{"compound": "Hf₂Se₈TiZr", "space_group": "P2/m, #10", "system": "atomically thin sheet, 2 layers", "method": "HSE06+D3", "conduction band minimum below the vacuum level [eV]": 5.10}